Simulation summary

We ran r²SCAN on an In atom (neighbours O at 2.07, 2.13, 2.20 and 2.21 Å; H at 1.83 Å; nearest metal Ga at 2.94 Å; 1.83 Å from the defect) at interstitial H (charge -1; as H on metal; nearest metals In at 1.8 Å, In at 2.0 Å, Zn at 2.4 Å, Zn at 2.7 Å and In at 3.2 Å) in amorphous multicomponent oxide with In, Ga and Zn cations in a mole ratio of 2:1:2 (remark: such values missed their lab check, which had only other elements; a learned potential made the glass; usually not the lowest form at this charge) and found that its quadrupole coupling constant C_Q of ¹¹⁵In is -210 MHz and its EFG asymmetry parameter η is 0.56.

We ran LAK on r2SCAN geometries on an In atom (bonded to 5 O; 2.71 Å from the defect) at interstitial H (charge +1; as a hydroxyl; nearest metals In at 2.6 Å, In at 2.7 Å, In at 2.7 Å, In at 2.9 Å and In at 2.9 Å) in In₂O₃ in the amorphous phase (remark: such values missed their lab check, which had only other elements; a learned potential made the glass) and found that its quadrupole coupling constant C_Q of ¹¹⁵In is 158 MHz.

We ran LAK on r2SCAN geometries on an In atom (bonded to 6 O; 3.01 Å from the defect) at an O vacancy with one H 4.3 Å away (charge -1; as H on metal; the missing O was bonded to 2 In and 1 Ga; the metals nearest to the vacant site are In at 1.8 Å, In at 2.0 Å, In at 2.2 Å, In at 2.3 Å and In at 3.8 Å) in amorphous In-Ga oxide (In:Ga = 2:1) (remark: such values missed their lab check, which had only other elements; a learned potential made the glass; it may ionize in a larger cell; metals trap two of the electrons, and in HSE06 such forms are almost never as stable as charge +1) and found that its quadrupole coupling constant C_Q of ¹¹⁵In is -235 MHz.

When an In atom (bonded to 5 O at 2.07 to 2.20 Å) in amorphous In-Zn mixed oxide with a molar In-to-Zn ratio of 1:1 (sample 5, generated by quenching, no defect introduced) is calculated with HSE06 on r2SCAN geometries (remark: such values missed their lab check, which had only other elements; a learned potential made the glass), the quadrupole coupling constant C_Q of ¹¹⁵In is -86 MHz.

When an In atom (bonded to 6 O at 2.10 to 2.26 Å) in amorphous In-Ga mixed oxide with a molar In-to-Ga ratio of 3:1 (sample 7, generated by quenching, no defect introduced) is calculated with r²SCAN (remark: such values missed their lab check, which had only other elements; a learned potential made the glass; the sign means little, as η is near 1), the quadrupole coupling constant C_Q of ¹¹⁵In is -79 MHz and the EFG asymmetry parameter η is 0.93.

We ran HSE06 on r2SCAN geometries on an In atom (neighbours O at 2.13, 2.15, 2.18 and 2.31 Å; H at 1.78 Å; nearest metal Ga at 3.18 Å; 1.78 Å from the defect) at an O vacancy holding one H (charge -1; as H on metal; the missing O was bonded to 2 In and 2 Ga; nearest metals Ga at 2.3 Å, In at 2.3 Å, Ga at 2.5 Å, In at 2.7 Å and Ga at 2.8 Å) in amorphous In-Ga mixed oxide with a molar In-to-Ga ratio of 1:1 (remark: such values missed their lab check, which had only other elements; a learned potential made the glass; it may ionize in a larger cell; metals trap two of the electrons, and in HSE06 such forms are almost never as stable as charge +1) and found that its quadrupole coupling constant C_Q of ¹¹⁵In is -281 MHz and its EFG asymmetry parameter η is 0.66.

We ran r²SCAN on an In atom (bonded to 3 O; to 4 O without the defect; 1.88 Å from the defect) at an O vacancy holding one H (charge -1; as H on metal; the missing O was bonded to 2 In and 2 Zn; nearest metals Zn at 1.8 Å, In at 1.9 Å, In at 1.9 Å, Zn at 2.5 Å and Zn at 3.1 Å) in amorphous multicomponent oxide with In, Ga and Zn cations in a mole ratio of 5:1:6 (remark: such values missed their lab check, which had only other elements; a learned potential made the glass; the structure isn't a minimum in HSE06; metals trap two of the electrons, and in HSE06 such forms are almost never as stable as charge +1; the sign means little, as η is near 1) and found that its quadrupole coupling constant C_Q of ¹¹⁵In is -60 MHz and its EFG asymmetry parameter η is 0.91.

We ran HSE06 on r2SCAN geometries on an In atom (bonded to 5 O; 3.89 Å from the defect) at an O vacancy (charge +2; the missing O was bonded to 3 In; nearest metals In at 2.3 Å, In at 2.5 Å, In at 3.2 Å, In at 3.6 Å and In at 3.7 Å) in amorphous In-Zn oxide (In:Zn = 5:1) (remark: such values missed their lab check, which had only other elements; a learned potential made the glass; includes a lasting rearrangement of the glass) and found that its quadrupole coupling constant C_Q of ¹¹⁵In is 208 MHz.

We ran r²SCAN on an In atom (bonded to 6 O; 3.23 Å from the defect) at an O vacancy with one H 4.1 Å away (charge -1; as H on metal; the missing O was bonded to 2 Ga and 1 Zn; the metals nearest to the vacant site are In at 2.0 Å, In at 2.1 Å, In at 2.4 Å, Ga at 2.8 Å and Ga at 3.5 Å) in amorphous InGaZnO4 (remark: such values missed their lab check, which had only other elements; a learned potential made the glass; it may ionize in a larger cell; metals trap two of the electrons, and in HSE06 such forms are almost never as stable as charge +1) and found that its quadrupole coupling constant C_Q of ¹¹⁵In is 169 MHz and its EFG asymmetry parameter η is 0.72.

We ran r²SCAN on an In atom (bonded to 5 O and 1 H; to 6 O without the defect; 2.15 Å from the defect) at an O vacancy holding two H (charge 0; as two H on metals; the missing O was bonded to 3 Ga; nearest metals Ga at 2.1 Å, Ga at 2.3 Å, Ga at 2.9 Å, Zn at 3.0 Å and Ga at 3.2 Å) in amorphous multicomponent oxide with In, Ga and Zn cations in a mole ratio of 1:4:1 (remark: such values missed their lab check, which had only other elements; a learned potential made the glass; includes a lasting rearrangement of the glass) and found that its quadrupole coupling constant C_Q of ¹¹⁵In is -182 MHz and its EFG asymmetry parameter η is 0.80.

When an In atom (bonded to 6 O; 3.97 Å from the defect) at interstitial H (charge +1; as a hydroxyl; nearest metals Zn at 2.5 Å, In at 2.6 Å, In at 2.6 Å, In at 3.3 Å and Zn at 3.4 Å) in amorphous multicomponent oxide with In, Ga and Zn cations in a mole ratio of 4:1:1 is calculated with r²SCAN (remark: such values missed their lab check, which had only other elements; a learned potential made the glass; the sign means little, as η is near 1), the quadrupole coupling constant C_Q of ¹¹⁵In is 236 MHz and the EFG asymmetry parameter η is 0.92.

When an In atom (bonded to 5 O; to 6 O without the defect; 2.79 Å from the defect) at an O vacancy (charge 0; the missing O was bonded to 4 In; nearest metals In at 1.8 Å, In at 1.9 Å, In at 2.3 Å, In at 2.8 Å and Zn at 3.8 Å) in amorphous multicomponent oxide with In, Ga and Zn cations in a mole ratio of 3:1:1 is calculated with LAK on r2SCAN geometries (remark: such values missed their lab check, which had only other elements; a learned potential made the glass; the structure isn't a minimum in HSE06; includes a lasting rearrangement of the glass), the quadrupole coupling constant C_Q of ¹¹⁵In is 359 MHz.

We ran LAK on r2SCAN geometries on an In atom (bonded to 5 O; 3.63 Å from the defect) at interstitial H (charge +1; as a hydroxyl; nearest metals Ga at 2.5 Å, In at 2.6 Å, Ga at 2.6 Å, In at 2.7 Å and In at 2.8 Å) in amorphous multicomponent oxide with In, Ga and Zn cations in a mole ratio of 3:2:1 (remark: such values missed their lab check, which had only other elements; a learned potential made the glass) and found that its quadrupole coupling constant C_Q of ¹¹⁵In is 295 MHz.

We ran LAK on r2SCAN geometries on an In atom (bonded to 5 O; 3.13 Å from the defect) at an O vacancy (charge +2; the missing O was bonded to 3 Ga; nearest metals Ga at 1.8 Å, Ga at 2.1 Å, Ga at 2.8 Å, In at 3.1 Å and Ga at 3.5 Å) in amorphous In-Ga mixed oxide with a molar In-to-Ga ratio of 1:2 (remark: such values missed their lab check, which had only other elements; a learned potential made the glass) and found that its quadrupole coupling constant C_Q of ¹¹⁵In is 336 MHz.

When an In atom (with a share of the trapped electrons; neighbours O at 2.12, 2.16, 2.29 and 2.34 Å; nearest metal In at 3.02 Å; 2.07 Å from the defect) at an O vacancy holding one H (charge -1; as H on metal; the missing O was bonded to 2 In and 1 Ga; nearest metals In at 2.0 Å, In at 2.1 Å, Ga at 2.1 Å, Zn at 2.7 Å and Zn at 3.2 Å) in amorphous multicomponent oxide with In, Ga and Zn cations in a mole ratio of 2:1:1 is calculated with LAK on r2SCAN geometries (remark: such values missed their lab check, which had only other elements; a learned potential made the glass; it may ionize in a larger cell; metals trap two of the electrons, and in HSE06 such forms are almost never as stable as charge +1), the quadrupole coupling constant C_Q of ¹¹⁵In is 250 MHz and the EFG asymmetry parameter η is 0.49.

When an In atom (bonded to 5 O; 3.68 Å from the defect) at an O vacancy (charge +2; the missing O was bonded to 2 In, 1 Ga and 1 Zn; nearest metals In at 2.3 Å, In at 2.6 Å, Zn at 2.7 Å, Ga at 2.7 Å and In at 3.4 Å) in amorphous multicomponent oxide with In, Ga and Zn cations in a mole ratio of 2:3:1 is calculated with r²SCAN (remark: such values missed their lab check, which had only other elements; a learned potential made the glass), the quadrupole coupling constant C_Q of ¹¹⁵In is 102 MHz and the EFG asymmetry parameter η is 0.79.